Calculated properties

Formula & Case & Theory & Remark & Result \\
\hline
pristine Ta(110) & ordered monolayer of the thiol C11H22S (R-SH → RS* + ½ H2, R = undec-10-enyl) & r2SCAN+rVV10 on rev-vdW-DF2 geometries & not checked against measurements; a small difference, which magnifies errors & energy change per molecule added on taking the packing density from 3.72 to 4.35 per nm² (negative if energy is released) -3.6 eV; energy change per molecule added on taking the packing density from 4.35 to 5.21 per nm² (negative if energy is released) -3.0 eV \\
pristine Ir(111) & ordered monolayer of the carboxylic acid C13H10O2 (R-COOH → RCOO* + ½ H2, R = biphenyl-4-yl) & rev-vdW-DF2 & not checked against measurements; a thicker slab probably binds a little more strongly; a small difference, which magnifies errors & energy change per molecule added on taking the packing density from 3.93 to 4.49 per nm² (negative if energy is released) -1.5 eV; energy change per molecule added on taking the packing density from 4.49 to 5.24 per nm² (negative if energy is released) -0.8 eV \\
pristine Ti(0001) & ordered monolayer of the thiol C4H10S (R-SH → RS* + ½ H2, R = butyl) & r2SCAN+rVV10 on rev-vdW-DF2 geometries & not checked against measurements; r2SCAN+rVV10's magnetism here may be an artefact; a small difference, which magnifies errors; at one density or more, without spin, though the layer may be magnetic & energy change per molecule added on taking the packing density from 3.85 to 4.49 per nm² (negative if energy is released) -2.0 eV; energy change per molecule added on taking the packing density from 4.49 to 5.39 per nm² (negative if energy is released) -3.5 eV \\
bare tetragonal SrTiO3(001), TiO2-ended & ordered monolayer of the thiol C6H6S (R-SH → RS* + H*, R = phenyl, H* on a surface anion) & optB88-vdW on rev-vdW-DF2 geometries & not checked against measurements; a small difference, which magnifies errors; at one density or more, not every molecule is bonded to the surface; at one density or more, protons moved, so the layer isn't quite the equation's product & energy change per molecule added on taking the packing density from 3.30 to 4.95 per nm² (negative if energy is released) -0.9 eV \\
(001) face of bare monoclinic WO₃ & ordered monolayer of the carboxylic acid C12H22O2 (R-COOH → RCOO* + H*, R = undec-10-enyl, H* on a surface anion) & optB88-vdW on rev-vdW-DF2 geometries & not checked against measurements; a small difference, which magnifies errors; at one density or more, protons moved, so the layer isn't quite the equation's product & energy change per molecule added on taking the packing density from 1.84 to 3.69 per nm² (negative if energy is released) -2.7 eV \\
clean rutile TiO₂(110) slab & ordered monolayer of the thiol C6HF5S (R-SH → RS* + H*, R = pentafluorophenyl, H* on a surface anion) & BEEF-vdW on rev-vdW-DF2 geometries & not checked against measurements; sensitive to the slab's thickness; a small difference, which magnifies errors; at one density or more, not every molecule is bonded to the surface; at one density or more, protons moved, so the layer isn't quite the equation's product & energy change per molecule added on taking the packing density from 2.61 to 3.49 per nm² (negative if energy is released) -0.8 eV \\
pristine Ni(111) & ordered monolayer of the amine C4H11N (R-NH2 → RNH2*, R = butyl) & rev-vdW-DF2 & not checked against measurements; a small difference, which magnifies errors & energy change per molecule added on taking the packing density from 3.85 to 4.81 per nm² (negative if energy is released) -1.0 eV; energy change per molecule added on taking the packing density from 4.81 to 5.50 per nm² (negative if energy is released) -0.3 eV \\
pristine Ag(111) & ordered monolayer of the carboxylic acid C12H24O3 (R-COOH → RCOO* + ½ H2, R = 11-hydroxyundecyl) & rev-vdW-DF2 & not checked against measurements; a small difference, which magnifies errors & energy change per molecule added on taking the packing density from 3.97 to 4.63 per nm² (negative if energy is released) -0.9 eV; energy change per molecule added on taking the packing density from 4.63 to 5.56 per nm² (negative if energy is released) -1.9 eV \\
clean AlN(10-10) surface & ordered monolayer of the phosphonic acid C6H2F5O3P (R-PO(OH)2 → RPO3H* + H*, R = pentafluorophenyl, H* on a surface anion) & r2SCAN+rVV10 on rev-vdW-DF2 geometries & not checked against measurements; a small difference, which magnifies errors; at one density or more, protons moved, so the layer isn't quite the equation's product & energy change per molecule added on taking the packing density from 2.59 to 3.24 per nm² (negative if energy is released) -8.3 eV \\
pristine Pt(111) & ordered monolayer of the alcohol C4H10O (R-OH → RO* + ½ H2, R = butyl) & BEEF-vdW on rev-vdW-DF2 geometries & not checked against measurements; a small difference, which magnifies errors & energy change per molecule added on taking the packing density from 3.75 to 4.28 per nm² (negative if energy is released) 1.2 eV; energy change per molecule added on taking the packing density from 4.28 to 5.00 per nm² (negative if energy is released) 0.0 eV \\
clean MgO(100) surface & ordered monolayer of the amine C4H11N (R-NH2 → RNH2*, R = butyl) & rev-vdW-DF2 & not checked against measurements; a small difference, which magnifies errors & energy change per molecule added on taking the packing density from 3.25 to 3.79 per nm² (negative if energy is released) -0.1 eV; energy change per molecule added on taking the packing density from 3.79 to 4.55 per nm² (negative if energy is released) -1.2 eV \\
pristine Ru(0001) & ordered monolayer of the carboxylic acid C7H5F9O2 (R-COOH → RCOO* + ½ H2, R = 1H,1H,2H,2H-perfluorohexyl) & optB88-vdW on rev-vdW-DF2 geometries & not checked against measurements; a small difference, which magnifies errors & energy change per molecule added on taking the packing density from 2.27 to 2.65 per nm² (negative if energy is released) -2.2 eV; energy change per molecule added on taking the packing density from 2.65 to 3.17 per nm² (negative if energy is released) -2.0 eV \\
bare β-Ga2O3(010) & ordered monolayer of the sulfonic acid C4H10O3S (R-SO3H → RSO3* + H*, R = butyl, H* on a surface anion) & optB88-vdW on rev-vdW-DF2 geometries & not checked against measurements; the uncoated surface has a lower, rebuilt form; a small difference, which magnifies errors & energy change per molecule added on taking the packing density from 1.46 to 2.91 per nm² (negative if energy is released) -3.0 eV; energy change per molecule added on taking the packing density from 2.91 to 4.37 per nm² (negative if energy is released) -2.8 eV \\
pristine Al(111) & ordered monolayer of the thiol C4H10S (R-SH → RS* + ½ H2, R = butyl) & rev-vdW-DF2 & not checked against measurements; a thicker slab binds a little more weakly; a small difference, which magnifies errors & energy change per molecule added on taking the packing density from 3.63 to 4.15 per nm² (negative if energy is released) -1.3 eV; energy change per molecule added on taking the packing density from 4.15 to 4.84 per nm² (negative if energy is released) -1.1 eV \\
pristine Pd(111) & ordered monolayer of the amine C12H27N (R-NH2 → RNH2*, R = dodecyl) & optB88-vdW on rev-vdW-DF2 geometries & not checked against measurements; r2SCAN+rVV10's magnetism here may be an artefact; a small difference, which magnifies errors & energy change per molecule added on taking the packing density from 3.81 to 4.36 per nm² (negative if energy is released) -1.3 eV; energy change per molecule added on taking the packing density from 4.36 to 5.09 per nm² (negative if energy is released) -1.5 eV \\
clean ZrN(100) surface & ordered monolayer of the amine C6H7N (R-NH2 → RNH2*, R = phenyl) & BEEF-vdW on rev-vdW-DF2 geometries & not checked against measurements; a small difference, which magnifies errors & energy change per molecule added on taking the packing density from 3.18 to 3.82 per nm² (negative if energy is released) -0.3 eV; energy change per molecule added on taking the packing density from 3.82 to 4.77 per nm² (negative if energy is released) -0.2 eV \\